trigonal Ga₅AlN₃As₃ in No. 156 ((0001) in-plane biaxial strain of -2.4%) was studied in DFT-HSE06, where its density of states within about 0.4 eV of the Fermi level equals 0.077 states/eV per atom.
Within DFT (LDA), 1T-TiSe2 in P-3m1 (at 4 GPa, started as P-3c1) (remark: doubtful) is found to have a density of states within about 0.4 eV of the Fermi level of 0.342 states/eV per atom.
Within DFT-HSE06, tetragonal CoRh₆Pt in No. 123 is found to have a density of states within about 0.4 eV of the Fermi level of 0.829 states/eV per atom and a largest spin moment on one atom of 2.444 μB.
Within DFT-HSE06, BaLuP2O8 in P-3m1 is found to have a density of states within about 0.4 eV of the Fermi level of 0.662 states/eV per atom.
monoclinic NiPtTe₁₀ in No. 12 ((001) in-plane biaxial strain of +1%) was studied in HISS, where its density of states within about 0.4 eV of the Fermi level equals 0.282 states/eV per atom.
Within DFT-r2SCAN, orthorhombic Fe₂CoPt₃ in No. 65 is found to have a density of states within about 0.4 eV of the Fermi level of 0.645 states/eV per atom, a spin polarisation near the Fermi level of -53.96 % and a largest spin moment on one atom of 3.323 μB.
Within BLYP, monoclinic TiNiAl₆ in No. 12 (ordered, space group C2/m, 83% unlike pairs) is found to have a density of states within about 0.4 eV of the Fermi level of 0.440 states/eV per atom.
IrRhNi4Al6 in I4mm was studied in MS2, where its density of states within about 0.4 eV of the Fermi level equals 0.441 states/eV per atom.
tetragonal AlGaSnBi₂ in No. 129 was studied in PBEsol+D3(BJ), where its density of states within about 0.4 eV of the Fermi level equals 0.525 states/eV per atom.
monoclinic HfTi₂MoC₂N₂ in No. 5 (C2 ordering) was studied in TASK, where its density of states within about 0.4 eV of the Fermi level equals 0.323 states/eV per atom.
Within BEEF-vdW, orthorhombic Ti₃Co₃RuAl in No. 20 is found to have a density of states within about 0.4 eV of the Fermi level of 0.718 states/eV per atom, a spin polarisation near the Fermi level of 33.33 % and a largest spin moment on one atom of 0.842 μB.
rhombohedral La₆TaO₁₂ in No. 148 was studied in TM, where its density of states within about 0.4 eV of the Fermi level equals 0.837 states/eV per atom.